DFT results

According to PBEsol, Ca2RuIrO6 [C2/m] (remark: doubtful) has a mean atomic volume of 11.0 A^3/atom.